ZnIn2Te4 [I-4] | ensemble Monte Carlo (on r2SCAN's valleys corrected by HSE06) | drift velocity of electrons in an electric field of 100 kV/cm 0.47 10⁷ cm/s